Calculated properties

Task: estimate the r2SCAN+rVV10 result for monoclinic CuVO(SeO$_{3}$)$_{2}$ (No. 14).
Answer: number of 2p electrons per oxygen atom in filled states 4.7 and VBM-referenced center of mass of the occupied O 2p partial DOS -4.46 eV